DFT results

Within DD-r2SCAN, the Zn(i) defect in zinc blende Si0.5Ge0.5 (space group F-43m, #216) (atomically ordered alloy, net magnetization 1 μB/cell (q = +1), 0 μB/cell (q = 0)) (remark: such values missed their lab check) is found to have a vertical emission energy if radiative (electron capture at charge +1) of 0.60 eV, a vertical photoionization energy (electron release from charge 0) of 0.64 eV, a vertical emission energy if radiative (hole capture at charge 0) of 0.46 eV and a vertical photoionization energy (hole release from charge +1) of 0.50 eV.
The (N(i) + C(i)) complex in 4H-SiC (4H polytype, charge 0, spin 1/2, about C1 symmetry, nucleus: C with 1 N at 1.43 Å, 1 C at 1.50 Å and 2 Si at 1.84 to 1.85 Å, 1.5 Å from the atom with the most spin) was studied in PBEsol on HSE06 geometries (remark: this charge is never the stable one), where its isotropic ¹³C hyperfine coupling a equals -12.3 MHz, its axial ¹³C hyperfine coupling b (A∥ = a + 2b) equals 6.35 MHz and its net spin on the atom (in its Voronoi cell) equals 0.059 electrons.
Within r2SCAN, the Ni(Al) defect in AlN (neutral defect with 3 unpaired electrons) is found to have a displacement of Ni from the lattice site of 0.00 Å.
Within scalar-relativistic r2SCAN, the isolated neutral C–Ge diatomic system (lowest state found, referenced to the free atoms) (remark: not checked against measurements) is found to have an interaction energy (0.4 Å apart) of 785.5 eV, an interaction energy (0.45 Å apart) of 555.3 eV, an interaction energy (0.5 Å apart) of 398.7 eV, an interaction energy (0.6 Å apart) of 217.2 eV, an interaction energy (0.7 Å apart) of 126.2 eV and an interaction energy (0.8 Å apart) of 76.40 eV.